DFT results

neutral Be atom interacting with a neutral Y atom in vacuum, lowest-energy electronic solution found, classical scattering integral over the repulsive part of the pair potential, energy as E_CM | scalar-relativistic PBE0 (remark: not checked against measurements) | cross section for momentum transfer at an energy of 100 eV: 2.35 Å² | cross section for momentum transfer at an energy of 300 eV: 1.22 Å² | cross section for momentum transfer at an energy of 1000 eV: 0.522 Å² | cross section for momentum transfer at an energy of 3000 eV: 0.204 Å²
wurtzite-type AlN with zinc substituted on 16.7% and silicon on 16.7% of the cation sites, film orientation (0001), -3% biaxial strain, Al32Zn8Si8N48 simulation cell, one quasi-random structure | LDA (remark: the same calculation in r2SCAN+rVV10 missed its lab check) | ion-clamped dielectric constant perpendicular to c: 4.71 | optical dielectric constant along the c-axis: 5.04
loss of hydrogen to the surface, cyclo[CH2CH2CH2CH2CH2CH2]* → cyclo[CH2CH2CH2CH2CH2CH]* + H*, on Si-terminated C54-TiSi2(111) | rev-vdW-DF2 (remark: this method missed its lab check) | activation barrier relative to the adsorbed reactant: 1.45 eV | transition-state energy relative to the gas-phase reactant: 1.02 eV
amorphous InGaZnO4 (cooled at 270 K/ps), O atom (neighbours Zn at 1.89 Å (which has 4 O), Zn at 1.94 Å (4 O), Zn at 2.12 Å (5 O), In at 2.14 Å (5 O)), defect-free, quenched sample 4, 1 eV broadening, energy scale calibrated to ZnO's measured peak | r2SCAN with a full core hole (remark: not checked against measurements; a learned potential made the glass) | O K-edge XAS peak cross-section (1st of 2 peaks): 0.74 Mb | O K-edge absorption cross section at the 2nd of 2 peaks: 0.95 Mb
zinc-blende aluminum arsenide (F-43m), Cu interstitial, defect charge of +1 | HSE | Cu–As interatomic distance (4 closest As neighbours): 2.50 Å | radial force constant k_r between Cu and each of its 4 nearest As neighbours: 2.5 eV/Å² | Cu–Al interatomic distance (6 closest Al neighbours): 2.88 Å | radial force constant k_r between Cu and each of its 6 nearest Al neighbours: 0.8 eV/Å²
Si(100)-(2×1), with one OH and one H on each dimer, and every OH on the same side of the row, O atom (in C2HF3O2; bonded to H and C) of reacted CF3COOH (inserted into a surface Si-Si bond), coverage 0.85 per nm² | r2SCAN ΔSCF on r2SCAN+rVV10 geometries (remark: not checked against measurements; other products may be lower) | change in oxygen 1s binding energy from that of oxygen bonded to hydrogen and carbon in CF3COOH vapor: -3.63 eV | initial-state part of the O 1s shift (relative to O bonded to H and C in gaseous CF3COOH): -1.39 eV | final-state (screening) part of the O 1s shift (relative to O bonded to H and C in gaseous CF3COOH): -2.24 eV
Ag_i in amorphous As2Se3, +1 charge state, Fermi level at the middle of the gap, averaged over supercells using the most stable site in each | PBEsol on r2SCAN geometries (remark: not checked against measurements; a learned potential made the glass; the guest binds to a flaw of the glass in some cells) | solution energy with respect to elemental bulk Ag: -0.05 eV | E_sol (ref. free Ag atom): -3.14 eV
Be substituting for Ga at the 180° domain wall on (10-10) in wurtzite GaN, zigzag IDB* wall, defect charge q = -1, A_wall = 99 Å² per defect, flat-wall switching path | r2SCAN on r2SCAN+rVV10 geometries (remark: not checked against measurements; uncorrected for its images' field, which can attract the wall) | easier-direction activation barrier for a domain-wall step across the defect: 3.219 eV | energy barrier for the domain wall to step through the defect in the harder direction: 3.355 eV | overall energy barrier for the domain wall to pass the defect, easier direction: 3.566 eV | highest overall energy barrier for domain-wall motion past the defect in the harder direction: 3.566 eV
gaseous HfBr2, name: hafnium dibromide | B2GP-PLYP-D3(BJ)//ωB97X-D3(BJ) (remark: not checked against measurements) | ionisation energy (vertical): 7.88 eV | adiabatic ionization energy: 7.32 eV | vertical first electron affinity: 1.35 eV | adiabatic electron affinity (EA_a): 1.43 eV | VDE of the anion: 1.53 eV
amorphous In-Ga-Zn oxide (In:Ga:Zn = 2:1:3), O atom (neighbours Zn at 2.06 Å (which has 4 O), In at 2.20 Å (5 O), In at 2.24 Å (5 O), In at 2.53 Å (6 O), In at 2.54 Å (6 O); 2.89 Å from the defect) at an O vacancy holding one H (charge 0; as H on metal; the missing O was bonded to 2 In, 1 Ga and 1 Zn; nearest metals In at 1.7 Å, In at 1.8 Å, Ga at 2.5 Å, Zn at 2.6 Å and Zn at 3.2 Å) | LAK on r2SCAN geometries (remark: not checked against measurements; a learned potential made the glass; this form is never the stable one in HSE06) | ¹⁷O isotropic hyperfine coupling constant: -31.9 MHz | oxygen-17 principal hyperfine parameter A of smallest magnitude: -22.4 MHz | intermediate-magnitude principal value of the ¹⁷O hyperfine tensor: -22.5 MHz | oxygen-17 principal hyperfine parameter A of largest magnitude: -50.8 MHz
cubic tetranickel nitride (Pm-3m) | rev-vdW-DF2 (remark: only collinear orders in a small cell were searched) | M_tot per f.u.: 1.44 μ_B | maximum magnetic moment on an individual atom: 0.65 μ_B
α-quartz SiO2 (P3221), C on O's site next to C on Si's site, charge +2, C1 symmetry, local vibrational mode: the 2nd highest of 4, mainly a stretch of O-C | HSE06 at r2SCAN's lattice (remark: its lab check passed, but had no case like this) | harmonic vibrational frequency: 1636 cm⁻¹
amorphous HfO2 surface bearing 6.7 OH groups per nm², tetrakis(dimethylamido)hafnium adsorbed on a full inhibitor layer of trichloro(propyl)silane (bound by Si(nPr)Cl3 + H* → SiC3H7Cl2* + HCl; 2.5 per nm²), less one molecule per cell,, 1.19 nm² supercell | r2SCAN+rVV10 (remark: not checked against measurements; one patch of a glass that a learned potential made) | molecular ΔE_ads (negative for binding): -0.96 eV
free-standing single layer of InSe with one Se atom missing | rev-vdW-DF2 (remark: such values missed their lab check) | charge-state transition level (-/0) referenced to the VBM: 1.75 eV | charge-state transition level (-/0) under the CBM: -0.29 eV | absolute (0/-1) transition level (vacuum level = 0): -4.40 eV | charge-state transition level (2-/-) referenced to the VBM: 2.40 eV | charge-state transition level (2-/-) under the CBM: -0.94 eV | absolute (-1/-2) transition level (vacuum level = 0): -3.75 eV
β-Si3N4(0001) with 6.0 × 10¹⁴ cm⁻² OH and 6.0 × 10¹⁴ cm⁻² NH, reaction Mo(cht)(CO)3 → Mo(cht)(CO)2* + CO (Mo(cht)(CO)3 = tricarbonyl(cycloheptatriene)molybdenum), lateral cell area 1.50 nm², under 10 Pa of gas | transition-state theory on rev-vdW-DF2//r2SCAN+rVV10 (remark: not checked against measurements; the slab has a lower form) | −k_B d ln k_des/d(1/T) of the gaseous product at 250 °C: 0.06 eV | base-10 logarithm of the product desorption rate constant in s⁻¹ at 250 °C: 13.0
HfO2:Gd (Pca2₁, 6.25% cation-site substitution, 1.56% of O sites vacant for charge balance), (111)-oriented film, ε = +1% (biaxial), one Hf30Gd2O63 special quasirandom structure, monodomain, x1 along the long cell axis, x3 along P referenced to fluorite | r2SCAN+rVV10 (remark: not checked against measurements) | e33 piezoelectric coefficient: -1.34 C/m² | e31 piezoelectric coefficient: -1.76 C/m² | e32 piezoelectric coefficient: -1.51 C/m² | e15 piezoelectric coefficient: -0.27 C/m² | e24 piezoelectric coefficient: 0.60 C/m²
perovskite SrTiO3 with 4 Ba for Sr in 8 formula units, one quasi-random cell, (111) film at +2% biaxial strain, space group Cc | GGA-PBEsol (remark: not checked against measurements; for one orientation of the dopants) | strain energy relative to the unstrained cell: 43.9 meV per formula unit | average biaxial stress (+ tensile, − compressive): 5.5 GPa
first transition state in the aqueous oxidation of the Ge-Ge bond of Ge(GeH3)(OH)2-GeH3 (a cluster model of germanium) by peracetic acid, 3 further explicit waters, etchant at 1 mol/L, multistep oxidation; at this point: Ge-O forms and 2 H transfers | ωB97M-V/SMD//B3LYP-D4 | Ge-Ge Wiberg bond order (bond to the leaving group): 0.93 | net atomic charge of the germanium centre from intrinsic atomic orbitals: 0.90 e | partial charge on the leaving germanium from intrinsic atomic orbital analysis: 0.27 e | Wiberg bond index of the forming Ge–O bond: 0.09
bare Ru(0001), reaction HfCl4 → HfCl3* + Cl* at a full inhibitor layer of 3-hexyne (bound by hexyne → C6H9* + ½ H2; 3.2 per nm²), less one molecule per cell,, 1.57 nm² cell | optB88-vdW//r2SCAN+rVV10 (remark: not checked against measurements) | ΔE_r for forming the adsorbed products from the non-interacting reactants: -0.98 eV
O2 on CH2CHCH2-precovered Rh(111) (2.0 CH2CHCH2/nm²), surface cell area 1.01 nm² | rev-vdW-DF2 | q_ads (Bader): -0.81 e | work-function difference between the surface with and without the adsorbate: 0.23 eV | upper end of the adsorbate's harmonic vibrational spectrum: 625 cm⁻¹
one F atom on free-standing monolayer 1H-MoS2 with O in place of one S of the upper face | r2SCAN+rVV10 (remark: r2SCAN+rVV10 missed the one such barrier measured) | E_TS for permeation (relative to the free atom): 1.74 eV | energy relative to ½ F2 (at the transition state for passing through): 2.58 eV
rutile (titanium dioxide), Mn interstitial | r²SCAN (remark: a lower state may be missing) | number of unpaired electrons per defect of charge +7: 0.0 | number of unpaired electrons per defect of charge +6: 1 | number of unpaired electrons per defect of charge +4: 3 | number of unpaired electrons per defect of charge +2: 3 | number of unpaired electrons per defect of charge +1: 0.0 | Mn site-projected magnetic moment inside the PAW augmentation sphere, defect charge +6: 1.35 μ_B
cubic nickel monoaluminide (Pm-3m), Cu incorporated on the Ni sublattice | optB86b-vdW on r2SCAN geometries (remark: not checked against measurements) | defect formation energy of dissolved Cu, chemical potentials fixed by bulk Cu and bulk Ni: 0.80 eV
bare Mo(110), surface Mo atom (bonded to 10 Mo, and to Cl of the adsorbate; 0.1 Å above the adsorbate-free surface's top heavy atom; one of 5 alike) beside the adsorbed product of the step TaCl5 → TaCl4* + Cl*, coverage 0.89 per nm² | r2SCAN on r2SCAN+rVV10 geometries (remark: the product may have lower forms) | ground-state Bader charge of Mo: 0.06 e | Bader charge on Mo in the core-hole state, including the charge of the hole: -0.36 e | peak-to-peak variation of the initial-state molybdenum 3d5/2 shift among like atoms: 0.07 eV